r2SCAN+U shifted to the HSE06 gap gives tetragonal Sr$_{2}$BiCoO$_{6}$ (space group I4/m) a theoretical optical absorption onset relative to E$_{g}$ of 0.63 eV, a direct-transition absorption onset at α = 10 × 10⁴ cm⁻¹ of 2.92 eV, a direct-transition absorption coefficient α(589 nm) of 0.00 per μm and a photovoltaic efficiency limit of a 0.5 μm film from direct optical transitions of 7.4 %.
r2SCAN+U shifted to the HSE06 gap predicts that monoclinic AgVF$_{5}$ (space group C2/c) has a refractive index (589 nm, 3° from c) of 1.61, a n$_{b}$(589 nm) of 1.76 and a n(589 nm) nearly ⊥ bc of 1.96.
r2SCAN meta-GGA predicts that trigonal SrGaSnH (space group P3m1) has a magnitude of C$_{Q}$(Ga) of 15.2 MHz, a highest nuclear quadrupole resonance frequency of gallium of 7.60 MHz, an electric field gradient V$_{zz}$ at Sn of -12.9 ×10²¹ V/m², a η of the EFG at Sn of 0.00, an electric field gradient V$_{zz}$ at H of 0.44 ×10²¹ V/m² and a η of the EFG at H of 0.00.
r2SCAN meta-GGA gives tetragonal Sc$_{2}$Mn$_{3}$RhSi$_{4}$ (space group P-4m2) a CIELAB lightness L* of 76, a colour parameter a* of 2, a CIELAB b* of 1 and a C*$_{ab}$ of 3.
r2SCAN+U predicts that perovskite Mn$_{2}$CrSbO$_{6}$ has an elastic stiffness C46 of -2.1 GPa.
r2SCAN meta-GGA predicts that tetragonal Hf$_{2}$Ru$_{5}$GeB$_{2}$ (space group P4/mbm) has a ħω_p of 3.39 eV, an rms electron group velocity at E$_{F}$ of 4.16 ×10⁵ m/s, a resistivity–mean free path product (ρλ) of 20.0 ×10⁻¹⁶ Ω m², a lowest Drude plasma frequency of 2.21 eV, a maximum plasma energy ħω_p of 4.98 eV and a resistivity scaling figure of merit ρλ for the best axis of 10.5 ×10⁻¹⁶ Ω m².
r2SCAN+U predicts that α-BaV$_{2}$(P$_{2}$O$_{7}$)$_{2}$ has an effective hole mass along a direction tilted 3° from the c axis of 5.5 m_0 and a hole effective mass at 3° from the normal to the bc plane of 38 m_0.
r2SCAN shifted to the HSE06 gap predicts that trigonal KLaMo$_{2}$O$_{8}$ (space group P-3m1) has a n$_{⊥c}$ (λ = 589 nm) of 1.81 and a refractive index n$_{c}$ at 589 nm of 1.86.